Computed values

[r2SCAN+rVV10] layered hexagonal (held flat) Ga0.75Sc0.25N with La on 2.08% of the cation sites, stress-free, one quasi-random Ga35Sc12LaN48 cell: effective coordination number of Ga = 3.9, mean interatomic distance from Ga to its bonded neighbors = 1.989 Å, effective coordination number of Sc = 4.6, mean interatomic distance from Sc to its bonded neighbors = 2.119 Å, effective coordination number of La = 4.7, mean interatomic distance from La to its bonded neighbors = 2.329 Å
[harmonic transition-state theory on r2SCAN+rVV10//rev-vdW-DF2] reaction Ru(chd)(CO)3* → Ru(chd)(CO)2* + CO* on Ru(0001) precovered with 7.5 NH per nm², 1.59 nm² cell, chd: 1,3-cyclohexadiene (remark: the same calculation in rev-vdW-DF2 missed its lab check on clean surfaces' barriers; may be too fast, as any rise to the separated fragments isn't counted): log10 k_fwd (s⁻¹) at 200 °C = 12.9, log10 k_fwd (s⁻¹) at 300 °C = 12.9, log10 k_fwd (s⁻¹) at 400 °C = 12.8, log10 of the reactive sticking coefficient at 300 °C, neglecting site blocking by the layer = 0.0
[HSE06 ΔSCF on r2SCAN+rVV10 geometries] a-Si3N4 surface at coverages of 4.3 nm⁻² for NH2 and 4.3 nm⁻² for NH, O atom (bonded to C and Hf, and to Si of the surface) of intact adsorbed Hf(OMe)4, adsorbed at an areal density of 0.86/nm² (remark: its lab check passed, but had no case like this; one small patch, and a learned potential made the glass; the surface is metastable, as it has a lower form): O 1s core ionization energy (relative to the vacuum level of the surface with no adsorbate, calibrated using one experimental peak) = 536.05 eV
[rev-vdW-DF2] hydroxylated α-Al2O3(0001) (15.3 bridging OH/nm²), ordered monolayer of the silanetriol C12H25F3O3Si (O-H* + R-Si(OH)3 → O-Si(OH)2R* + H2O, R = 12,12,12-trifluorododecyl), surface density 3.41 molecules per nm², 2 in each cell (remark: this kind of calculation missed its lab check; such changes were mostly too negative; the silanes aren't cross-linked): work function shift relative to the uncoated surface, from the vacuum potential step in the absence of band bending = 2.68 eV